With r²SCAN, we obtain for Cl substituting for Ni at the coincidence interface of Si-terminated NiSi2(111) with O-terminated α-quartz SiO2(0001) (preferred site, area per solute 0.88 nm², surface cell ratio 7:4, relative rotation 19.1°, residual SiO2 strain 2.4% / 2.4%) (remark: an idealized interface, with no sites tried inside the SiO2; the partner has distorted) a shortest Cl–Si interatomic distance involving the solute of 2.07 Å, a shortest Cl–O interatomic distance involving the solute of 2.76 Å, a Bader partial charge of the Cl impurity atom of -0.81 e and a Voronoi cell volume of the Cl solute of 19.2 Å^3.